Computed values

crystal; space group; case; method; result
zirconium titanate; Cmmm; biaxially strained by +3.6% in the (001) plane; LDA; average in-plane stress (tensile positive) 12.09 GPa
GaB₅As₆; Pmm2; -1% [001] uniaxial strain; LDA; volume 14.4 Å³/atom